amorphous In-Ga-Zn oxide (In:Ga:Zn = 1:4:1), O atom (neighbours Ga at 1.83 Å (which has 4 O), Ga at 1.83 Å (4 O), Zn at 1.90 Å (4 O)), defect-free, quenched sample 1 by r2SCAN ΔSCF (remark: not checked against measurements; a learned potential made the glass) => O 1s core-level binding energy shift relative to the O average in the defect-free film 0.42 eV
elementary step Rh(acac)(CO)* → Rh(CO)* + acac* over Rh(111), acac: acetylacetonate by r2SCAN+rVV10//rev-vdW-DF2 (remark: the same calculation in rev-vdW-DF2 missed its lab check; the slab's lower magnetic state isn't used) => E<sub>a</sub> from the adsorbed reactant 0.99 eV
bcc tungsten (001) junction containing 8.3 oxygen atoms per square nanometre at the interface, stack given from the bottom upwards, close-packed rows aligned by PBEsol with spin–orbit coupling + Landauer transport (remark: the same calculation in r2SCAN missed its lab check on sharp joins of pure metals; an idealized interface; a lower structure may exist) => ASR (area-specific resistance) 1.50 fΩ m², average probability of electron reflection 55.2 %, Landauer conductance divided by cross-sectional area 0.3673 ×10¹⁵ S/m²
H-covered InP(001)-2×2, reaction InCH3(g) + H* → InH(CH3)* (insertion in a surface bond) at a surface P atom, one H on each dimer, 1.39 nm² cell by HSE06-D3(BJ)//r2SCAN+rVV10 (remark: not checked against measurements) => energy of adsorption before reaction, with negative values for bound states -0.95 eV, reaction energy ΔE, separated reactants → product -1.33 eV
hydroxylated m-ZrO<sub>2</sub>(-111) slab carrying 4.5 bridging OH per nm², reaction O-H* + HfCl4 → O-HfCl3* + HCl at a full inhibitor layer of butylphosphonic acid (bound by BuPO3H2 + OH* → PC4H10O3* + H2O; 4.5 per nm²), less one molecule per cell,, supercell area of 1.33 nm² by ωB97M-V//r2SCAN+rVV10 (remark: not checked against measurements; from a constrained structure, not a true saddle; the reference layer relaxed to a lower form; the true top may be higher) => energy of the transition state with respect to the separated reactants -0.09 eV, barrier height measured from the adsorbed state 0.43 eV, transition-state energy difference between the inhibited and uninhibited surfaces (inhibited − uninhibited, each at its best site) 2.32 eV
added oxygen atom in amorphous W<sub>36</sub>Si<sub>14</sub>N<sub>50</sub>, in one cell, at the highest saddle of the easiest endless path, with nearby atoms Si 1.80, W 2.03, W 2.13 Å away by r²SCAN (remark: a learned potential made the glass; no mode is imaginary here, as the unstable one also moves the host) => lowest of the three normal-mode frequencies of oxygen in a rigid host 201 cm^-1, ν<sub>2</sub> of O (fixed host, ν<sub>1</sub> ≤ ν<sub>2</sub> ≤ ν<sub>3</sub>) 231 cm^-1, ν<sub>max</sub> of the three O modes (host fixed) 641 cm^-1
cubic germanium (Fd-3m), coherent twin interface on the (111) plane, 2% in-plane biaxial compression by LDA on r2SCAN geometries (remark: not checked against measurements) => planar fault energy 21.3 mJ/m²
a-AlN, one H2O molecule, solute at rest in its lowest-energy site in one amorphous cell, centred 2.15 Å from the nearest atom of the solute-free host, minimum solute–host separation r(H–N) = 1.44 Å by r2SCAN+rVV10 (remark: a learned potential made the glass; for the intact gas, which may also react with the glass) => total Bader charge of the molecule -0.24 e, maximum bond length in the molecule 1.092 Å, largest atomic displacement u<sub>max</sub> (glass atoms only) 0.28 Å, energy cost of deforming the glass 0.84 eV
gas-phase DEA reaction InH<sub>2</sub>F + e⁻ → InHF + H⁻ by PBE0-D3(BJ)//ωB97X-D3(BJ) (remark: not checked against measurements) => thermochemical onset at 0 K 2.21 eV
incoming H atom adsorbed on Ru(0001) with 7.5 CO per nm² already on the surface, A = 1.59 nm² by rev-vdW-DF2 (remark: this method missed its lab check on clean surfaces) => formation energy with H<sub>2</sub>(g) as the reference state -0.51 eV
3-atom Rh cluster on bare Si0.5Ge0.5(100), with buckled dimers (p(2×2)), energetically lowest form found, including reactive binding to the surface by rev-vdW-DF2 (remark: the same calculation in r2SCAN+rVV10 missed its lab check; may include a change of the surface itself; an atom lies within the surface; it reacts with the surface, and a lower structure may well be missing) => energy per atom relative to the bulk metal -0.23 eV, binding energy per atom relative to free atoms (positive = bound) 6.34 eV
brookite TiO2 with 2 Er for Ti and 1 O vacancy in 8 formula units, lowest arrangement found, stress-free by LDA (remark: the same calculation in r2SCAN+rVV10 missed its lab check; the brookite cell is partly reconstructed; these methods wrongly put other TiO2 phases below rutile; the brookite cell's phonons weren't tested) => E<sub>rel</sub> (rutile reference) -174.0 meV per formula unit
gaseous SiF2(SMe)⁻, singlet, anion of: difluoro(methanethiolato)silicon by ωB97X-D3(BJ) => distance from central Si to ligand F 1.678 Å, internuclear separation R(Si–S) 2.264 Å, angle F-Si-F 96 degrees, angle F-Si-S 97 degrees
low-density amorphous structure of InGaZnO<sub>4</sub> at 4.75 grams per cubic centimetre, O atom (bonded to 1 In and 2 Zn; 2.92 Å from the defect) at an O vacancy (charge 0; the missing O was bonded to 2 Ga and 1 Zn; nearest metals Zn at 1.3 Å, Ga at 1.6 Å, Ga at 1.7 Å, Ga at 3.5 Å and In at 3.8 Å) by r²SCAN (remark: such values missed their lab check; a learned potential made the glass) => ¹⁷O quadrupolar coupling constant C_Q 4.83 MHz, electric-field-gradient (EFG) asymmetry η 0.12
non-crystalline In–Ga–Zn oxide with [In]:[Ga]:[Zn] = 1:1:2, O atom (bonded to 3 In and 1 Zn; 2.97 Å from the defect) at an O vacancy holding one H (charge -1; as H on metal; the missing O was bonded to 2 In and 2 Zn; nearest metals In at 1.7 Å, Zn at 1.9 Å, Zn at 2.0 Å, Zn at 2.6 Å and Zn at 3.3 Å) by r²SCAN (remark: such values missed their lab check; a learned potential made the glass; it may ionize in a larger cell; metals trap two of the electrons, and in HSE06 such forms are almost never as stable as charge +1; includes a lasting rearrangement of the glass) => ¹⁷O quadrupolar coupling constant C_Q -2.07 MHz, electric-field-gradient (EFG) asymmetry η 0.25
single Ir-for-Co substitution 3.8 Å under the terminating Si plane of CoSi<sub>2</sub>(111) by rev-vdW-DF2 (remark: this method missed its lab check on pure metals; the thin clean slab is slightly more stable with its upper planes slid) => E<sub>f</sub>(Ir_Co) vs. solid Ir and FM bulk Co 0.18 eV